First-principles data

Task: estimate the r2SCAN+rVV10 result for a surface Si atom (bonded to 3 O, and to O of the adsorbate; 1.4 Å below the adsorbate-free surface's top heavy atom) beside adsorbed atomic O on low-cristobalite SiO2 (101) facet terminated by single silanols at 4.9/nm² (surface coverage 0.61 nm⁻²) (remark: at best metastable, as a reacted form is lower; a bond of the surface opens).
Answer: minimum Si–O bond length 1.61 Å, longest Si-O bond distance 1.63 Å and substrate–adsorbate bond distance d(Si–O) 1.66 Å